SrRuPF (P4/nmm), (100) surface, 10.0 Å film / HISS / density of states within about 0.2 eV of the Fermi level 0.108 states/eV per atom
CaAuInGa intermetallic (Cmc21, No. 36), (010)-oriented surface, 15.8 Å thick / r²SCAN / density of states within about 0.2 eV of the Fermi level 0.337 states/eV per atom
Sr2Ga2Ge (C2/m), (010) surface, 8.4 Å film / r2SCAN+D3(BJ)-ATM / density of states within about 0.2 eV of the Fermi level 0.605 states/eV per atom
titanium aluminum carbide Ti6Al2C (Fm-3m, No. 225) / PBEsol / density of states within about 0.2 eV of the Fermi level 1.239 states/eV per atom / spin polarisation near the Fermi level -31.86 % / shear modulus (Hill average) 37.92 GPa / Young's modulus (Hill average) 104.0 GPa / elastic constant C11 152.8 GPa / elastic constant C12 125.9 GPa
Ba3Ag2Sn2 intermetallic (C2/m, No. 12), (001)-oriented surface, 7.8 Å thick / HSE06 / density of states within about 0.2 eV of the Fermi level 0.577 states/eV per atom
Ni5Al3 intermetallic (Pbam, No. 55), (100)-oriented surface, 7.4 Å thick / BLYP / density of states within about 0.2 eV of the Fermi level 0.572 states/eV per atom
Cr (Im-3m), (311) surface, 8.9 Å film / HLE17 / density of states within about 0.2 eV of the Fermi level 1.059 states/eV per atom
MgScAu2Si2 (P-6m2), (11-20) surface, 6.3 Å film / r²SCAN / density of states within about 0.2 eV of the Fermi level 0.260 states/eV per atom
Fe5Rh intermetallic (C2/m, No. 12), (100)-oriented surface, 8.6 Å thick / r²SCAN / density of states within about 0.2 eV of the Fermi level 0.586 states/eV per atom / spin polarisation near the Fermi level -56.85 % / largest spin moment on one atom 3.280 μB
MgZrNi2 intermetallic (Amm2, No. 38), (010)-oriented surface, 8.4 Å thick / HSE06 / density of states within about 0.2 eV of the Fermi level 0.512 states/eV per atom
PdTe5 (P2/m), (100) surface, 20.3 Å film / LDA / density of states within about 0.2 eV of the Fermi level 0.498 states/eV per atom
YFePdSi2 (I-4m2), (100) surface, 9.9 Å film / HISS / density of states within about 0.2 eV of the Fermi level 0.243 states/eV per atom / spin polarisation near the Fermi level 43.96 % / largest spin moment on one atom 3.016 μB
lanthanum platinum germanide LaPtGe3 (P2/m, No. 10), (100)-oriented surface, 8.5 Å thick / rev-vdW-DF2 / density of states within about 0.2 eV of the Fermi level 0.489 states/eV per atom
ScPt2In, (110) film, about 7 Å thick, with Sn for the outermost In / HSE06 (remark: doubtful) / density of states within about 0.2 eV of the Fermi level 0.303 states/eV per atom
MoPt3Pd3 intermetallic (P63/m, No. 176), (0001)-oriented surface, 4.5 Å thick / PBEsol / density of states within about 0.2 eV of the Fermi level 1.218 states/eV per atom
TiBi4 (C2/c), (001) surface, 9.0 Å film / r²SCAN / density of states within about 0.2 eV of the Fermi level 0.613 states/eV per atom
TiPd2Sn intermetallic, film, in (100) orientation,, thickness ≈ 8 Å, indexed as {110} in the underlying tetragonal cell, Rh substituted for the outermost Pd / HISS / density of states within about 0.2 eV of the Fermi level 0.441 states/eV per atom / spin polarisation near the Fermi level 16.85 % / largest spin moment on one atom 1.510 μB
Ca5Mg intermetallic (P4/mmm, No. 123), (110)-oriented surface, 5.6 Å thick / r²SCAN (remark: doubtful) / density of states within about 0.2 eV of the Fermi level 1.055 states/eV per atom
sodium rhenium fluoride NaReF6 (Fm-3m, No. 225), (001)-oriented surface, 8.4 Å thick / PBEsol / density of states within about 0.2 eV of the Fermi level 0.949 states/eV per atom / spin polarisation near the Fermi level 100 % / largest spin moment on one atom 1.036 μB
MoCo3 intermetallic (Pmmn, No. 59), (100)-oriented surface, 4.0 Å thick / optB88-vdW / density of states within about 0.2 eV of the Fermi level 1.190 states/eV per atom / spin polarisation near the Fermi level -39.21 % / largest spin moment on one atom 0.994 μB
WTi3Mo2C6 (C2/m), (100) surface, 9.2 Å film / PBEsol / density of states within about 0.2 eV of the Fermi level 0.450 states/eV per atom
CoPt3 intermetallic (P4/mmm, No. 123), (110)-oriented surface, 5.8 Å thick / PBEsol / density of states within about 0.2 eV of the Fermi level 1.387 states/eV per atom / spin polarisation near the Fermi level -25.84 % / largest spin moment on one atom 2.032 μB
Ti3MnPd4 intermetallic (P4/mmm, No. 123), (110)-oriented surface, 6.5 Å thick / PBEsol / density of states within about 0.2 eV of the Fermi level 1.033 states/eV per atom / spin polarisation near the Fermi level -21.09 % / largest spin moment on one atom 2.122 μB
MgCoAs (Pnma), (010) surface, 7.9 Å film / LDA / density of states within about 0.2 eV of the Fermi level 0.695 states/eV per atom
Pt3Cu4 (R3m) / HISS / density of states within about 0.2 eV of the Fermi level 0.296 states/eV per atom
Ti2Mo intermetallic (I4/mmm, No. 139) / r²SCAN / density of states within about 0.2 eV of the Fermi level 1.530 states/eV per atom / mean Fermi velocity 2.743 10⁵ m/s
CaZn intermetallic (Pm-3m, No. 221), (110)-oriented surface, 5.1 Å thick / PBEsol / density of states within about 0.2 eV of the Fermi level 0.747 states/eV per atom
Ir2Rh intermetallic (Immm, No. 71), (001)-oriented surface, 16.2 Å thick / PBEsol / density of states within about 0.2 eV of the Fermi level 1.304 states/eV per atom
BaAu2SnSb (I-4m2), (100) surface, 9.4 Å film / r2SCAN+D3(BJ)-ATM / density of states within about 0.2 eV of the Fermi level 0.462 states/eV per atom
cesium thallium manganese chloride Cs2TlMnCl6 (Fm-3m, No. 225), (110)-oriented surface, 11.2 Å thick / r²SCAN / density of states within about 0.2 eV of the Fermi level 0.157 states/eV per atom / spin polarisation near the Fermi level 100 % / largest spin moment on one atom 4.363 μB
Mn2Co4Ga2C (I4/mmm), (101) surface, 16.8 Å film / HSE06 (remark: doubtful: the cells may be in different spin or electronic states, so their differences needn't come from the stated change) / density of states within about 0.2 eV of the Fermi level 0.157 states/eV per atom / spin polarisation near the Fermi level 79.95 %
(10-10)-oriented C14 TiCr2 surface, 4.2 Å thick / r²SCAN / density of states within about 0.2 eV of the Fermi level 1.321 states/eV per atom